Simulation summary

- bulk AlF3 (R-3c), etch reaction AlF3(s) + 2 HCl(g) → AlFCl2(g) + 2 HF(g): r²SCAN+rVV10 energy change of the overall reaction per etched atom 3.87 eV
- (10-14)-oriented MnCl2 surface, reaction Mn* + 2 Cl* + 2 pyridine(g) → Mn vacancy + MnCl2(py)2(g) (py = pyridine) at a top Mn atom (originally bonded to 5 Cl), in-plane supercell area: 1.58 nm2: rev-vdW-DF2//r²SCAN+rVV10 (remark: not checked against measurements) energy change of the overall reaction per etched atom 0.17 eV
- ZnO (bulk) (P63mc), etch reaction ZnO(s) + 2 iPrOH(g) → Zn(OiPr)2(g) + H2O(g): r²SCAN+rVV10 energy change of the overall reaction per etched atom 2.04 eV
- amorphous HfO2 with 6.7 F per nm², reaction Hf* + 4 F* + 2 HBr(g) → Hf vacancy + HfF2Br2(g) + 2 HF(g) at a top Hf atom (originally bonded to 5 F and 1 O), 1.19 nm² cell: r²SCAN+rVV10 (remark: this method missed its lab check on which materials etch; one patch of a glass that a learned potential made; the surface is metastable, as it has a lower form) energy change of the overall reaction per etched atom 4.68 eV
- (100) face of β-ZrF4, reaction Zr* + 4 F* + HI(g) → Zr vacancy + ZrF3I(g) + HF(g) at a top Zr atom (originally bonded to 6 F), in-plane supercell area: 1.54 nm2: ωB97M-V//r²SCAN+rVV10 (remark: r2SCAN+rVV10 missed its lab check on which materials etch) energy change of the overall reaction per etched atom 3.84 eV
- (100)-oriented HfF4 surface, reaction Hf* + 4 F* + HNMe2(g) → Hf vacancy + HfF3(NMe2)(g) + HF(g) at a top Hf atom (originally bonded to 6 F), in-plane supercell area: 1.52 nm2: HSE06-D3(BJ)//r²SCAN+rVV10 (remark: r2SCAN+rVV10 missed its lab check on which materials etch) energy change of the overall reaction per etched atom 4.27 eV
- ZnF2(110), reaction Zn* + 2 F* + 2 NH3(g) → Zn vacancy + ZnF2(NH3)2(g) at a top Zn atom (originally bonded to 5 F), 1.65 nm² cell: RPBE//r²SCAN+rVV10 (remark: not checked against measurements) energy change of the overall reaction per etched atom 0.66 eV
- a-Al2O3 with 7.2 F/nm², reaction Al* + 3 F* + 3 H2(g) → Al vacancy + AlH3(g) + 3 HF(g) at a top Al atom (originally bonded to 2 O and 2 F), in-plane supercell area: 1.11 nm2: r²SCAN+rVV10 (remark: this method missed its lab check on which materials etch; one patch of a glass that a learned potential made; the surface is metastable, as it has a lower form) energy change of the overall reaction per etched atom 8.67 eV